Simulation summary

| formula | system | theory | remark | isotropic ⁶⁹Ga hyperfine coupling a [MHz] | axial ⁶⁹Ga hyperfine coupling b (A∥ = a + 2b) [MHz] |
|---|---|---|---|---|---|
| gallium(III) nitride | (Be_Ga–F_i) defect complex, charge -1, spin 1/2, about Cs symmetry, nucleus: Ga with 4 N at 1.96 to 1.97 Å, 2.46 Å from the atom with the most spin | r2SCAN on HSE06 geometries | the isotropic part lacks core polarization; in a test radical the isotropic part was over 25% off the all-electron value | -83.4 | 2.72 |